We ran RPBE//rev-vdW-DF2 on RhCl3* on Cl-precovered Rh(111), 6.0 Cl nm⁻² (in-plane cell area 1.01 nm²) (remark: the same calculation in rev-vdW-DF2 missed its lab check on clean surfaces; an adsorbed state may be short-lived) and found that its E_ads (negative if bound) is -0.83 eV.
When SiH2Cl2 on Si-terminated CoSi2(111) with a preadsorbed CO density of 3.6 × 10¹⁴ cm⁻² (in-plane cell area 1.12 nm²) is calculated with RPBE//rev-vdW-DF2 (remark: the same calculation in rev-vdW-DF2 missed its lab check on clean surfaces), the E_ads (negative if bound) is 0.26 eV and the change in adsorption energy relative to the clean surface (positive = weaker binding) is 0.08 eV.
We ran r²SCAN+rVV10//rev-vdW-DF2 on Mo(PhEt)2 adsorbed on Mo(321) precovered with 7.8 O per nm² (1.67 nm² cell, PhEt: ethylbenzene) (remark: the same calculation in rev-vdW-DF2 missed its lab check on clean surfaces; a pose with a barely broken bond is lower; an adsorbate's ring lies on the surface, and has nearly left its metal; an adsorbed state may be short-lived) and found that its E_ads (negative if bound) is -3.06 eV.
We ran r²SCAN+rVV10//rev-vdW-DF2 on CH3CH2OH adsorbed on Ru(0001) precovered with 4.9 C2H5 per nm² (1.02 nm² cell) (remark: the same calculation in rev-vdW-DF2 missed its lab check on clean surfaces; the layer has a lower arrangement that the search missed; the search may have missed a lower arrangement of the layer) and found that its E_ads (negative if bound) is -0.80 eV and its change in adsorption energy relative to the clean surface (positive = weaker binding) is 0.21 eV.
When H2 adsorbed on Cl-terminated Si(111), with one Cl on each top Si atom (molecular adsorption, coverage 0.87 nm⁻²) is calculated with RPBE-D3//r²SCAN+rVV10 (remark: not checked against measurements), the adsorption energy E_ads (negative = exothermic) is -0.05 eV.
When Si3H8* on Mo3Si(110) (Si-terminated) with 7.4 Br per nm² pre-adsorbed (in-plane cell area 1.35 nm²) is calculated with rev-vdW-DF2 (remark: this method missed its lab check on clean surfaces; it may split as it lands), the E_ads (negative if bound) is -0.39 eV.
We ran rev-vdW-DF2 on CHF3 adsorbed on bare Pd(111) (coverage 0.95 per nm², intact) (remark: the same calculation in r2SCAN+rVV10 missed its lab check) and found that its adsorption energy E_ads (negative = exothermic) is -0.20 eV.
When TaF5* on Al3Ta(110) (Al-terminated) with 15.1 F per nm² pre-adsorbed (in-plane cell area 1.4 nm²) is calculated with optB88-vdW//rev-vdW-DF2 (remark: the same calculation in rev-vdW-DF2 missed its lab check on clean surfaces; the surface itself rearranges; the layer rearranges into a lower form than its reference; an adsorbed state may be short-lived; the layer has a lower arrangement that the search missed; the search may have missed a lower arrangement of the layer; may include a further rebuilding of the surface), the E_ads (negative if bound) is -0.43 eV.
When Co(iPr-dad)2 adsorbed on Co/Si-terminated CoSi(100) precovered with 15.4 Si per nm² (1.56 nm² cell, iPr-dad: 1,4-diisopropyl-1,4-diazabutadiene) is calculated with rev-vdW-DF2 (remark: this method missed its lab check on clean surfaces; the surface itself rearranges; an adsorbed state may be short-lived; the layer is metastable), the E_ads (negative if bound) is -2.33 eV.
We ran rev-vdW-DF2 on atomic Cl adsorbed on Ru/Si-terminated CsCl-type RuSi(110) precovered with 14.4 Si per nm² (in-plane cell area 0.97 nm²) (remark: this method missed its lab check on clean surfaces; the surface itself rearranges) and found that its E_ads (negative if bound) is -3.47 eV and its change in adsorption energy relative to the clean surface (positive = weaker binding) is -0.43 eV.
We ran RPBE//rev-vdW-DF2 on Si2Cl6(ads) on (Ni,Si)-terminated NiSi(111) with CO(ads) already present at 6.9 nm⁻² (in-plane cell area 1.16 nm²) (remark: the same calculation in rev-vdW-DF2 missed its lab check on clean surfaces; the surface itself rearranges) and found that its E_ads (negative if bound) is 0.49 eV and its change in adsorption energy relative to the clean surface (positive = weaker binding) is 0.10 eV.
When NH2 adsorbed on GaN(10-10), with one F on each top Ga and one H on each top N (molecular adsorption, coverage 1.01 nm⁻²) is calculated with r²SCAN+rVV10 (remark: not checked against measurements), the adsorption energy E_ads (negative = exothermic) is -0.62 eV.